According to r2SCAN+U, Li5Mn3F12 (P-1) (element: Li) has an average lithium binding energy Eb of 4.86 eV/atom, an average voltage for full Li extraction of 4.86 V, a volume expansion on Li insertion, relative to the empty host of 12.8 %, an energy above competing phases after complete Li removal of 18 meV per atom and a gravimetric energy density as a cathode for Li-ion batteries of 1522 Wh/kg. At the DFT-r2SCAN level, LiNiF4 (P21/c, No. 14) (element: Li) shows an average lithium binding energy Eb of 6.65 eV/atom, an average voltage for full Li extraction of 6.65 V, a volume expansion on Li insertion, relative to the empty host of 6.6 %, an energy above competing phases after complete Li removal of 27 meV per atom and a V_avg for complete Li removal of 6.65 V. According to PBE+U, LiCo(SO4)2 (C2/m, No. 12) (element: Li) has an average lithium binding energy Eb of 5.32 eV/atom, an average voltage for full Li extraction of 5.32 V and a volume expansion on Li insertion, relative to the empty host of -11.0 %. According to r2SCAN+U, Li3NiCoO5 (P-1, No. 2) (element: Li) has an average lithium binding energy Eb of 4.65 eV/atom, an average voltage for full Li extraction of 4.65 V, a volume expansion on Li insertion, relative to the empty host of 8.8 % and an energy above competing phases after complete Li removal of 448 meV per atom. According to DFT-r2SCAN, LiNiRhCl6 (R3, No. 146) (element: Li) has an average lithium binding energy Eb of 4.30 eV/atom, an average voltage for full Li extraction of 4.30 V, a volume expansion on Li insertion, relative to the empty host of 7.6 %, an energy above competing phases after complete Li removal of 25 meV per atom and a V_avg for complete Li removal of 4.30 V. At the r2SCAN+U level, LiNi3NbO6 (C2) (element: Li) shows an average lithium binding energy Eb of 4.11 eV/atom, an average voltage for full Li extraction of 4.11 V, a volume expansion on Li insertion, relative to the empty host of 1.9 %, an energy above competing phases after complete Li removal of 109 meV per atom and a V_avg for complete Li removal of 4.11 V. According to r2SCAN+U, LiFeVO4F (P-1) (element: Li) has an average lithium binding energy Eb of 5.26 eV/atom, an average voltage for full Li extraction of 5.26 V, a volume expansion on Li insertion, relative to the empty host of 7.1 %, an energy above competing phases after complete Li removal of 153 meV per atom and a V_avg for complete Li removal of 5.26 V. At the r2SCAN+U level, LiMgFeF6 (P42nm) (element: Li) shows an average lithium binding energy Eb of 6.82 eV/atom, an average voltage for full Li extraction of 6.82 V, a volume expansion on Li insertion, relative to the empty host of -0.5 %, an energy above competing phases after complete Li removal of 44 meV per atom and a V_avg for complete Li removal of 6.82 V. According to r2SCAN+U, LiCoMnO4 (Imma, No. 74) (element: Li) has an average lithium binding energy Eb of 5.10 eV/atom, an average voltage for full Li extraction of 5.10 V, a volume expansion on Li insertion, relative to the empty host of 2.5 %, an energy above competing phases after complete Li removal of 152 meV per atom and a maximum lattice strain upon complete lithium deintercalation of 1.8 %. According to PBE+U, Li2MnF4 (C2/m, No. 12) (element: Li) has an average lithium binding energy Eb of 4.88 eV/atom, an average voltage for full Li extraction of 4.88 V and a volume expansion on Li insertion, relative to the empty host of 15.3 %. At the r2SCAN+U level, LiCoGeO4 (Imma, No. 74) (element: Li) shows an average lithium binding energy Eb of 5.37 eV/atom, an average voltage for full Li extraction of 5.37 V, a volume expansion on Li insertion, relative to the empty host of 2.5 %, an energy above competing phases after complete Li removal of 210 meV per atom and a maximum lattice strain upon complete lithium deintercalation of 2.1 %. At the PBE+U level, Li2Fe2(PO4)(P2O7) (Cm, No. 8) (element: Li) shows an average lithium binding energy Eb of 4.03 eV/atom, an average voltage for full Li extraction of 4.03 V and a volume expansion on Li insertion, relative to the empty host of 2.1 %. At the r2SCAN+U level, LiZnVF7 (P-1) (element: Li) shows an average lithium binding energy Eb of 5.07 eV/atom, an average voltage for full Li extraction of 5.07 V, a volume expansion on Li insertion, relative to the empty host of -8.2 %, an energy above competing phases after complete Li removal of 56 meV per atom and an energy above hull (E_hull) of the Li-free host framework of 56 meV per atom. At the r2SCAN+U level, LiMnPO4 (Cmcm, No. 63) (element: Li) shows an average lithium binding energy Eb of 3.59 eV/atom, an average voltage for full Li extraction of 3.59 V, a volume expansion on Li insertion, relative to the empty host of 10.5 %, an energy above competing phases after complete Li removal of -47 meV per atom and a V_avg for complete Li removal of 3.59 V. According to r2SCAN+U, trirutile LiV2F6 (element: Li) has an average lithium binding energy Eb of 3.25 eV/atom, an average voltage for full Li extraction of 3.25 V, a volume expansion on Li insertion, relative to the empty host of 1.5 %, an energy above competing phases after complete Li removal of 41 meV per atom and a V_avg for complete Li removal of 3.25 V. According to r2SCAN+U, Li3Co2(PO4)(P2O7) (P1, No. 1) (element: Li) has an average lithium binding energy Eb of 4.80 eV/atom, an average voltage for full Li extraction of 4.80 V, a volume expansion on Li insertion, relative to the empty host of 1.2 %, an energy above competing phases after complete Li removal of 117 meV per atom and a gravimetric energy density as a cathode for Li-ion batteries of 947 Wh/kg. According to r2SCAN+U, LiNi4O4F (P4/nmm, No. 129) (element: Li) has an average lithium binding energy Eb of 6.08 eV/atom, an average voltage for full Li extraction of 6.08 V, a volume expansion on Li insertion, relative to the empty host of 3.2 %, an energy above competing phases after complete Li removal of 240 meV per atom and a V_avg for complete Li removal of 6.08 V. According to r2SCAN+U, LiCuVF7 (C2, No. 5) (element: Li) has an average lithium binding energy Eb of 5.54 eV/atom, an average voltage for full Li extraction of 5.54 V, a volume expansion on Li insertion, relative to the empty host of 2.3 %, an energy above competing phases after complete Li removal of 107 meV per atom and a V_avg for complete Li removal of 5.54 V. At the r2SCAN+U level, LiMn2O4 (Imma, No. 74) (element: Li) shows an average lithium binding energy Eb of 3.89 eV/atom, an average voltage for full Li extraction of 3.89 V, a volume expansion on Li insertion, relative to the empty host of 7.3 %, an energy above competing phases after complete Li removal of 67 meV per atom and a V_avg for complete Li removal of 3.89 V. According to r2SCAN+U, LiFe(SO4)F2 (P-1) (element: Li) has an average lithium binding energy Eb of 5.99 eV/atom, an average voltage for full Li extraction of 5.99 V, a volume expansion on Li insertion, relative to the empty host of 2.2 %, an energy above competing phases after complete Li removal of 167 meV per atom and a V_avg for complete Li removal of 5.99 V. According to DFT-r2SCAN, Li2V(PO4)F2 (C2, No. 5) (element: Li) has an average lithium binding energy Eb of 4.04 eV/atom, an average voltage for full Li extraction of 4.04 V, a volume expansion on Li insertion, relative to the empty host of 11.2 %, an energy above competing phases after complete Li removal of 82 meV per atom and a gravimetric energy density as a cathode for Li-ion batteries of 1095 Wh/kg. According to r2SCAN+U, LiMn2AsO6 (P1, No. 1) (element: Li) has an average lithium binding energy Eb of 4.17 eV/atom, an average voltage for full Li extraction of 4.17 V, a volume expansion on Li insertion, relative to the empty host of 5.7 %, an energy above competing phases after complete Li removal of 91 meV per atom and a V_avg for complete Li removal of 4.17 V.